[transition-state theory on HSE06-D3(BJ)//r2SCAN+rVV10 with a CCSD(T) cluster correction] amorphous SiO2 with 1.4 free OH per nm², etch step (*O)SiF3 + HCl(g) → *OH + SiClF3(g) (HCl breaking the last Si-O back bond; once the site has reacted with 2 HF), at the Si that starts bonded to F at 1.56, F at 1.57, F at 1.58 and O at 1.59 Å, whose 1.59 Å bond breaks, 1.45 nm² cell (remark: r2SCAN+rVV10 missed its lab check on barriers; one patch of a glass that a learned potential made; one site of one small amorphous model; the surface is metastable, as it has a lower form): log10 of the rate of passage through the TS in s⁻¹ per free site from the gas-phase reactant at 1 Torr and 25 °C = -20.3, log10 of the rate of passage through the TS in s⁻¹ per free site from the gas-phase reactant at 1 Torr and 250 °C = -10.8, log10 of the rate of passage through the TS in s⁻¹ per free site from the gas-phase reactant at 1 Torr and 600 °C = -5.6, log10 of the elementary-step rate constant in s⁻¹ from the adsorbed state at T = 25 °C = -14.0, log10 of the elementary-step rate constant in s⁻¹ from the adsorbed state at T = 250 °C = -3.3
[ωB97M-V//r2SCAN+rVV10] uncovered monoclinic HfO₂(1̄11), reaction GaEt3 → GaEt2* + Et* (dissociative adsorption), in-plane supercell area 1.31 nm² (remark: r2SCAN+rVV10 missed its lab check on barriers; a lower path may exist): activation barrier relative to the adsorbed state = 0.52 eV, ETS relative to separated reactants = -1.43 eV, activation energy for the back reaction = 0.06 eV, energetic span of the reaction path (largest rise from any state to a later one) = 0.52 eV